Calculated properties

- LaSb5O12 in R-3m, electrons: r²SCAN+SOC (PF/τ)_max (300 K) 19 ×10¹⁰ W/(m K² s), (PF/τ)_max (600 K) 29 ×10¹⁰ W/(m K² s), (PF/τ)_max (900 K) 31 ×10¹⁰ W/(m K² s)
- La4N2Te2Se in C2/m, p-type conduction: r²SCAN+SOC (remark: The undoped crystal's own electrons and holes change the coefficient by 10 μV/K or more up to 10¹⁸ per cm³ at 900 K, and the second set's often at heavier doping and lower temperature too. Those values hang on the gap, and on giving electrons and holes the same relaxation time. r2SCAN usually makes a gap too narrow. HSE06 gives these bands a gap of 1.21 eV) largest ratio of power factor to scattering time at room temperature with a thermopower of at least 100 μV/K in magnitude 5.3 ×10¹⁰ W/(m K² s)
- Sr2RhTaO6 in I4/m, conduction-band electrons: HSE06+SOC largest ratio of power factor to scattering time at 600 K with a thermopower of at least 100 μV/K in magnitude 35 ×10¹⁰ W/(m K² s)
- SrGa2Se4 in Cccm, holes: HSE06+SOC (PF/τ)_max (300 K) 14 ×10¹⁰ W/(m K² s), (PF/τ)_max (600 K) 30 ×10¹⁰ W/(m K² s), (PF/τ)_max (900 K) 41 ×10¹⁰ W/(m K² s)
- Cu2HgSnSe2S2 in Fmm2, conduction-band electrons: HSE06+SOC largest ratio of power factor to scattering time at 600 K with a thermopower of at least 100 μV/K in magnitude 3.2 ×10¹⁰ W/(m K² s), largest ratio of power factor to scattering time at 900 K with a thermopower of at least 100 μV/K in magnitude 6.7 ×10¹⁰ W/(m K² s)
- NaBC6H3F5 in P21, holes: r²SCAN+SOC (PF/τ)_max (300 K) 13 ×10¹⁰ W/(m K² s), (PF/τ)_max (600 K) 16 ×10¹⁰ W/(m K² s), (PF/τ)_max (900 K) 15 ×10¹⁰ W/(m K² s)
- PdS2 (palladium disulfide) in C2/m, conduction-band electrons: HSE06+SOC (PF/τ)_max (300 K) 17 ×10¹⁰ W/(m K² s), (PF/τ)_max (600 K) 50 ×10¹⁰ W/(m K² s), (PF/τ)_max (900 K) 85 ×10¹⁰ W/(m K² s)
- MgSiO3 post-perovskite in Cmcm, holes: r²SCAN+SOC (PF/τ)_max (300 K) 40 ×10¹⁰ W/(m K² s), (PF/τ)_max (600 K) 85 ×10¹⁰ W/(m K² s), (PF/τ)_max (900 K) 100 ×10¹⁰ W/(m K² s)
- Na2ZnS2 in Ibam, p-type conduction: r²SCAN+SOC (PF/τ)_max (300 K) 13 ×10¹⁰ W/(m K² s), (PF/τ)_max (600 K) 29 ×10¹⁰ W/(m K² s), (PF/τ)_max (900 K) 35 ×10¹⁰ W/(m K² s)
- HfRhBi in F-43m, holes: HSE06+SOC (PF/τ)_max (300 K) 7.7 ×10¹⁰ W/(m K² s), (PF/τ)_max (600 K) 22 ×10¹⁰ W/(m K² s), (PF/τ)_max (900 K) 45 ×10¹⁰ W/(m K² s)
- Ag2HgSiSe4 in I-42m, electrons: HSE06+SOC largest ratio of power factor to scattering time at 600 K with a thermopower of at least 100 μV/K in magnitude 3.7 ×10¹⁰ W/(m K² s), largest ratio of power factor to scattering time at 900 K with a thermopower of at least 100 μV/K in magnitude 7.3 ×10¹⁰ W/(m K² s)
- Rb2SnO2 in P2_12_12_1, conduction-band electrons: HSE06+SOC (PF/τ)_max (300 K) 10 ×10¹⁰ W/(m K² s), (PF/τ)_max (600 K) 21 ×10¹⁰ W/(m K² s), (PF/τ)_max (900 K) 25 ×10¹⁰ W/(m K² s)
- CaP2N4 in Cc, holes: HSE06+SOC (PF/τ)_max (300 K) 15 ×10¹⁰ W/(m K² s), (PF/τ)_max (600 K) 32 ×10¹⁰ W/(m K² s), (PF/τ)_max (900 K) 40 ×10¹⁰ W/(m K² s)
- ZnInGeAs3 in Cm, p-type conduction: r²SCAN+SOC (remark: The undoped crystal's own electrons and holes change the coefficient by 10 μV/K or more up to 10¹⁹ per cm³ at 300 K, up to 10¹⁹ at 600 K and up to 10²⁰ at 900 K, and the second set's often at heavier doping and lower temperature too. Those values, of which some even have their sign reversed, hang on the gap, and on giving electrons and holes the same relaxation time. r2SCAN usually makes a gap too narrow. HSE06 gives these bands a gap of 0.25 eV) largest ratio of power factor to scattering time at room temperature with a thermopower of at least 100 μV/K in magnitude 4.5 ×10¹⁰ W/(m K² s), largest ratio of power factor to scattering time at 600 K with a thermopower of at least 100 μV/K in magnitude 19 ×10¹⁰ W/(m K² s), largest ratio of power factor to scattering time at 900 K with a thermopower of at least 100 μV/K in magnitude 40 ×10¹⁰ W/(m K² s)
- orthorhombic dicalcium silicide in Pnma, conduction-band electrons: r²SCAN+SOC (remark: The undoped crystal's own electrons and holes change the coefficient by 10 μV/K or more up to 10¹⁸ per cm³ at 600 K and up to 10¹⁹ at 900 K, and the second set's often at heavier doping and lower temperature too. Those values hang on the gap, and on giving electrons and holes the same relaxation time. r2SCAN usually makes a gap too narrow. HSE06 gives these bands a gap of 0.71 eV) (PF/τ)_max (300 K) 8.3 ×10¹⁰ W/(m K² s), (PF/τ)_max (600 K) 25 ×10¹⁰ W/(m K² s), (PF/τ)_max (900 K) 43 ×10¹⁰ W/(m K² s)
- BaNi2S4 in P2_1/m, conduction-band electrons: HSE06+SOC (PF/τ)_max (300 K) 6.8 ×10¹⁰ W/(m K² s), (PF/τ)_max (600 K) 17 ×10¹⁰ W/(m K² s), (PF/τ)_max (900 K) 26 ×10¹⁰ W/(m K² s)
- KLiTe in P4/nmm, conduction-band electrons: HSE06+SOC largest ratio of power factor to scattering time at 600 K with a thermopower of at least 100 μV/K in magnitude 5.7 ×10¹⁰ W/(m K² s), largest ratio of power factor to scattering time at 900 K with a thermopower of at least 100 μV/K in magnitude 12 ×10¹⁰ W/(m K² s)
- ordered Mg0.5Zn0.5Se in I-42d, p-type conduction: HSE06+SOC (PF/τ)_max (300 K) 8.2 ×10¹⁰ W/(m K² s), (PF/τ)_max (600 K) 26 ×10¹⁰ W/(m K² s), (PF/τ)_max (900 K) 50 ×10¹⁰ W/(m K² s)
- Sr4AsNTe in Cmcm, p-type conduction: HSE06+SOC largest ratio of power factor to scattering time at room temperature with a thermopower of at least 100 μV/K in magnitude 7.1 ×10¹⁰ W/(m K² s)
- YSnF7 in P21/c, holes: HSE06+SOC (remark: The holes are so heavy that they may hop rather than move in bands, which the calculation assumes) (PF/τ)_max (300 K) 2.6 ×10¹⁰ W/(m K² s), (PF/τ)_max (600 K) 2.4 ×10¹⁰ W/(m K² s), (PF/τ)_max (900 K) 2.7 ×10¹⁰ W/(m K² s)
- Ba3TeS2 in P-3m1, electrons: r²SCAN+SOC (PF/τ)_max (300 K) 10 ×10¹⁰ W/(m K² s), (PF/τ)_max (600 K) 29 ×10¹⁰ W/(m K² s), (PF/τ)_max (900 K) 49 ×10¹⁰ W/(m K² s)
- Ba2Cu2ThS5 in C2/m, conduction-band electrons: HSE06+SOC (PF/τ)_max (300 K) 3.5 ×10¹⁰ W/(m K² s), (PF/τ)_max (600 K) 9.4 ×10¹⁰ W/(m K² s), (PF/τ)_max (900 K) 15 ×10¹⁰ W/(m K² s)
- CuGa2AsS2 in I-4m2, p-type conduction: r²SCAN+SOC (remark: The undoped crystal's own electrons and holes change the coefficient by 10 μV/K or more up to 10¹⁹ per cm³ at 600 K and up to 10¹⁹ at 900 K, and the second set's often at heavier doping and lower temperature too. Those values, of which some even have their sign reversed, hang on the gap, and on giving electrons and holes the same relaxation time. r2SCAN usually makes a gap too narrow. HSE06 gives these bands a gap of 1.14 eV) largest ratio of power factor to scattering time at room temperature with a thermopower of at least 100 μV/K in magnitude 13 ×10¹⁰ W/(m K² s)
- CoSb2-type iridium pernitride, conduction-band electrons: r²SCAN+SOC (remark: The undoped crystal's own electrons and holes change the coefficient by 10 μV/K or more up to 10¹⁹ per cm³ at 600 K and up to 10²⁰ at 900 K, and the second set's often at heavier doping and lower temperature too. Those values, of which some even have their sign reversed, hang on the gap, and on giving electrons and holes the same relaxation time. r2SCAN usually makes a gap too narrow. HSE06 gives these bands a gap of 1.10 eV) (PF/τ)_max (300 K) 19 ×10¹⁰ W/(m K² s), (PF/τ)_max (600 K) 44 ×10¹⁰ W/(m K² s), (PF/τ)_max (900 K) 65 ×10¹⁰ W/(m K² s)
- MgGeO3 in P21/m, holes: HSE06+SOC (PF/τ)_max (300 K) 23 ×10¹⁰ W/(m K² s), (PF/τ)_max (600 K) 33 ×10¹⁰ W/(m K² s), (PF/τ)_max (900 K) 35 ×10¹⁰ W/(m K² s)
- MgGaAlS4 in I-4, conduction-band electrons: r²SCAN+SOC (PF/τ)_max (300 K) 11 ×10¹⁰ W/(m K² s), (PF/τ)_max (600 K) 34 ×10¹⁰ W/(m K² s), (PF/τ)_max (900 K) 58 ×10¹⁰ W/(m K² s)
- chalcopyrite In0.5Ga0.5P, p-type conduction: HSE06+SOC (PF/τ)_max (300 K) 13 ×10¹⁰ W/(m K² s), (PF/τ)_max (600 K) 41 ×10¹⁰ W/(m K² s), (PF/τ)_max (900 K) 74 ×10¹⁰ W/(m K² s)
- Ba3CaTi2O8 in P-3m1, p-type conduction: r²SCAN+SOC (PF/τ)_max (300 K) 23 ×10¹⁰ W/(m K² s), (PF/τ)_max (600 K) 27 ×10¹⁰ W/(m K² s), (PF/τ)_max (900 K) 27 ×10¹⁰ W/(m K² s)
- erniggliite (Tl2SnAs2S6), conduction-band electrons: HSE06+SOC largest ratio of power factor to scattering time at 600 K with a thermopower of at least 100 μV/K in magnitude 6.8 ×10¹⁰ W/(m K² s)
- Bi3O4F in P2/c, conduction-band electrons: HSE06+SOC largest ratio of power factor to scattering time at room temperature with a thermopower of at least 100 μV/K in magnitude 3.1 ×10¹⁰ W/(m K² s), largest ratio of power factor to scattering time at 600 K with a thermopower of at least 100 μV/K in magnitude 14 ×10¹⁰ W/(m K² s)
- GaNbF6 in R-3, conduction-band electrons: HSE06+SOC (remark: The electrons are so heavy that they may hop rather than move in bands, which the calculation assumes) (PF/τ)_max (300 K) 12 ×10¹⁰ W/(m K² s), (PF/τ)_max (600 K) 11 ×10¹⁰ W/(m K² s), (PF/τ)_max (900 K) 8.4 ×10¹⁰ W/(m K² s)
- tetragonal Na3PS4 in P-421c, holes: r²SCAN+SOC largest ratio of power factor to scattering time at room temperature with a thermopower of at least 100 μV/K in magnitude 14 ×10¹⁰ W/(m K² s)